First-principles data

r2SCAN+rVV10 gives cerium-doped HfO2 in the polar Pca2_1 phase, Ce on 12.5% of cation sites (ε = -2% (biaxial), (001) film, Hf28Ce4O64 SQS supercell, uniform P reversal, spacer and polar layers trading places) (remark: not checked against measurements) a switching barrier of 61.5 meV per formula unit, an energy of the reversed state relative to the start, with the dopants left in place of 8.2 meV per formula unit and a spontaneous polarization (half the charge switched along c) of 54.0 μC/cm².